Ge (Fd-3m) doped with 1.56 at.% substitutional In (6.8×10²⁰ cm⁻³), periodic dopants in the neutral charge state, undoped r2SCAN lattice vectors, spin-orbit effects omitted, bottom of the conduction band taken at L | DFT-r2SCAN (remark: not checked against measurements) | dopant-induced VB edge shift (host-core reference) 0.126 eV | band-unfolding weight of the VBM state 94 % | atom-projected weight of In at the valence band edge E_V 3.6 % | E_C(doped) − E_C(undoped) with the host cores aligned 0.056 eV | spectral weight retained by the conduction band edge 95 % | In contribution to the conduction band minimum 0.6 %